First-principles data

At the harmonic transition-state theory on optB88-vdW//rev-vdW-DF2 level, the reaction SiF4* → SiF3* + F* on Mo(111) (remark: the same calculation in rev-vdW-DF2 missed its lab check on barriers; DFT didn't follow the whole path) shows a log10 of the forward rate constant in s⁻¹ (200 °C) of 11.4, a log10 of the forward rate constant in s⁻¹ (300 °C) of 11.6, a log10 of the forward rate constant in s⁻¹ (400 °C) of 11.7, a log10 of the backward rate constant in s⁻¹ (300 °C, per site at unit coverages) of -0.7 and a log10 of the reaction probability per collision from the gas (300 °C) of -0.3.
According to harmonic transition-state theory on optB88-vdW//rev-vdW-DF2, the dissociation of adsorbed CH₂NH into adsorbed CH₂ and NH on the Si-terminated C54 TiSi₂(111) surface (remark: the same calculation in rev-vdW-DF2 missed its lab check on barriers) has a log10 of the forward rate constant in s⁻¹ (200 °C) of 2.1, a log10 of the forward rate constant in s⁻¹ (300 °C) of 4.1, a log10 of the forward rate constant in s⁻¹ (400 °C) of 5.6, a log10 of the backward rate constant in s⁻¹ (300 °C, per site at unit coverages) of 1.1 and a log10 of the reaction probability per collision from the gas (300 °C) of -0.1.
According to harmonic transition-state theory on optB88-vdW//rev-vdW-DF2, the reaction Al(N(CH3)2)F2* → AlF2* + N(CH3)2* on Al/Ni-terminated NiAl(110) (remark: the same calculation in rev-vdW-DF2 missed its lab check on barriers) has a log10 of the forward rate constant in s⁻¹ (200 °C) of 3.4, a log10 of the forward rate constant in s⁻¹ (300 °C) of 5.2, a log10 of the forward rate constant in s⁻¹ (400 °C) of 6.5, a log10 of the backward rate constant in s⁻¹ (300 °C, per site at unit coverages) of 11.8 and a log10 of the reaction probability per collision from the gas (300 °C) of 0.0.
According to harmonic transition-state theory on optB88-vdW//rev-vdW-DF2, CCHCHCC* → CHCC* + CHC* on Ru(101̄5) (remark: the same calculation in rev-vdW-DF2 missed its lab check on barriers) has a log10 of the forward rate constant in s⁻¹ (200 °C) of 2.6, a log10 of the forward rate constant in s⁻¹ (300 °C) of 4.4, a log10 of the forward rate constant in s⁻¹ (400 °C) of 5.8 and a log10 of the backward rate constant in s⁻¹ (300 °C, per site at unit coverages) of 2.8.
At the harmonic transition-state theory on rev-vdW-DF2 level, the reaction AlH(CH3)Br* → Al(CH3)Br* + H* on Al/Sc-terminated Al3Sc(111) (remark: this method missed its lab check on barriers) shows a log10 of the forward rate constant in s⁻¹ (200 °C) of 13.0, a log10 of the forward rate constant in s⁻¹ (300 °C) of 13.1, a log10 of the forward rate constant in s⁻¹ (400 °C) of 13.1, a log10 of the backward rate constant in s⁻¹ (300 °C, per site at unit coverages) of 9.8 and a log10 of the reaction probability per collision from the gas (300 °C) of 0.0.
According to harmonic transition-state theory on rev-vdW-DF2, CHOH* -> COH* + H* on IrSi(011) with Si termination, in the b < a < c setting (remark: this method missed its lab check on barriers) has a log10 of the forward rate constant in s⁻¹ (200 °C) of 1.9, a log10 of the forward rate constant in s⁻¹ (300 °C) of 3.9, a log10 of the forward rate constant in s⁻¹ (400 °C) of 5.3 and a log10 of the backward rate constant in s⁻¹ (300 °C, per site at unit coverages) of 4.8.
At the harmonic transition-state theory on RPBE//rev-vdW-DF2 level, F transfer from Al(N(CH₃)₂)2F* to the Al/Co-terminated CoAl(110) surface to give Al(N(CH₃)₂)2* and F* shows a log10 of the forward rate constant in s⁻¹ (200 °C) of 4.6, a log10 of the forward rate constant in s⁻¹ (300 °C) of 6.3, a log10 of the forward rate constant in s⁻¹ (400 °C) of 7.5, a log10 of the backward rate constant in s⁻¹ (300 °C, per site at unit coverages) of 13.1 and a log10 of the reaction probability per collision from the gas (300 °C) of -4.6.
At the harmonic transition-state theory on optB88-vdW//rev-vdW-DF2 level, the decomposition of surface-bound CH₃CHCH₂ to surface-bound CH₃CHCH and hydrogen adatom on Ir(111) (remark: the same calculation in rev-vdW-DF2 missed its lab check on barriers) shows a log10 of the forward rate constant in s⁻¹ (200 °C) of 9.9, a log10 of the forward rate constant in s⁻¹ (300 °C) of 10.4, a log10 of the forward rate constant in s⁻¹ (400 °C) of 10.7, a log10 of the backward rate constant in s⁻¹ (300 °C, per site at unit coverages) of 8.2 and a log10 of the reaction probability per collision from the gas (300 °C) of 0.0.
According to harmonic transition-state theory on rev-vdW-DF2, H loss from cyclo[CCH(O)CH₂CH₂CCHCH₂CH₂]* to the surface, giving cyclo[CCH(O)CH₂CH₂CCHCH₂CH]* + H*, on Rh(211) (remark: this method missed its lab check on barriers) has a log10 of the forward rate constant in s⁻¹ (200 °C) of 11.8, a log10 of the forward rate constant in s⁻¹ (300 °C) of 12.1, a log10 of the forward rate constant in s⁻¹ (400 °C) of 12.3 and a log10 of the backward rate constant in s⁻¹ (300 °C, per site at unit coverages) of 6.1.
At the harmonic transition-state theory on rev-vdW-DF2 level, HCO* → CO* + H* on the N-terminated ε-TaN(101̄1) surface (remark: this method missed its lab check on barriers; the saddle has no imaginary mode on a rigid slab; the barrier may be too low, as DFT didn't follow the whole path) shows a log10 of the forward rate constant in s⁻¹ (200 °C) of -0.5, a log10 of the forward rate constant in s⁻¹ (300 °C) of 2.1, a log10 of the forward rate constant in s⁻¹ (400 °C) of 3.9 and a log10 of the backward rate constant in s⁻¹ (300 °C, per site at unit coverages) of 5.0.
According to harmonic transition-state theory on RPBE//rev-vdW-DF2, SiH₂Cl(a) → SiH₂(a) + Cl(a) on the Si-terminated (112) face of the tetragonal polymorph of MoSi₂ (remark: the saddle is mainly another motion than the bond's breaking) has a log10 of the forward rate constant in s⁻¹ (200 °C) of 3.2, a log10 of the forward rate constant in s⁻¹ (300 °C) of 4.7, a log10 of the forward rate constant in s⁻¹ (400 °C) of 5.8 and a log10 of the backward rate constant in s⁻¹ (300 °C, per site at unit coverages) of 2.1.
According to harmonic transition-state theory on rev-vdW-DF2, the reaction Ta(CH3)3Cl2* → Ta(CH3)2Cl2* + CH3* on Al-terminated Al3Ta(110) (remark: this method missed its lab check on barriers; an adsorbed state has a lower form, perhaps behind a barrier; DFT didn't follow the whole path) has a log10 of the forward rate constant in s⁻¹ (200 °C) of 6.9, a log10 of the forward rate constant in s⁻¹ (300 °C) of 7.5 and a log10 of the forward rate constant in s⁻¹ (400 °C) of 7.9.